[LDA] rutile TiO2 with 2 Y for Ti and 2 interstitial H in 8 formula units, lowest arrangement found, stress-free, space group Ima2, the ideal rutile cell's axes a ≤ b (remark: not checked against measurements): lattice constant a = 4.706 Å, lattice constant b = 4.706 Å, lattice constant c = 3.093 Å, volume per formula unit = 34.15 Å³, largest deviation of a cell angle from 90° = 4.5 degrees
[r2SCAN+rVV10] anatase TiO2:B,H (1 B replacing Ti, 1 interstitial H, 8-formula-unit cell), lowest-energy config. found, stress σ = 0, s.g. P1, ideal anatase axes a ≤ b (remark: not checked against measurements): lattice constant a = 3.770 Å, lattice constant b = 3.780 Å, lattice constant c = 9.504 Å, volume per formula unit = 33.84 Å³, largest deviation of a cell angle from 90° = 1.8 degrees
[r2SCAN+rVV10] Mg-doped rutile TiO2 with 1 Mg replacing Ti and 1 O vacancy per 8 formula units, stress-free Cm structure, most stable atomic arrangement found, ideal rutile cell setting (a ≤ b) (remark: not checked against measurements): lattice constant a = 4.599 Å, lattice constant b = 4.599 Å, lattice constant c = 2.982 Å, volume per formula unit = 31.53 Å³, largest deviation of a cell angle from 90° = 1.5 degrees
[r²SCAN] polar orthorhombic (Pca21) HfO2 with Be on 3.12% of the cation sites and compensating vacancies on 1.56% of the O sites, stress-free, Hf31BeO63 SQS supercell, one configuration (remark: not checked against measurements): lattice constant a = 5.248 Å, lattice constant b = 5.045 Å, lattice constant c = 5.049 Å
[HSE06] wurtzite GaN:Mg (12.5% of cation sites) with compensating N vacancies (4.17% of N sites), stress-free, Ga42Mg6N46 SQS supercell, one configuration (remark: not checked against measurements): lattice constant a = 3.219 Å, lattice constant c = 5.209 Å
[LDA] Hf0.5Zr0.5O2 (Pca2₁) doped with Ce at 6.25% of the cation sublattice, film orientation (111), -1% biaxial strain, Hf15Zr15Ce2O64 simulation cell, one quasi-random structure (remark: not checked against measurements): lattice constant a = 5.186 Å, lattice constant b = 5.013 Å, lattice constant c = 5.032 Å
[r2SCAN+rVV10] wurtzite-type AlN with lutetium substituted on 4.17% of the cation sites, stress-free, Al46Lu2N48 SQS supercell, one configuration (remark: not checked against measurements): lattice constant a = 3.129 Å, lattice constant c = 4.996 Å
[r2SCAN+rVV10] polar orthorhombic (Pca21) HfO2 with Sr on 6.25% of the cation sites and compensating vacancies on 3.12% of the O sites, film orientation (001), +2% biaxial strain, Hf30Sr2O62 simulation cell, one quasi-random structure (remark: not checked against measurements): lattice constant a = 5.363 Å, lattice constant b = 5.122 Å, lattice constant c = 5.036 Å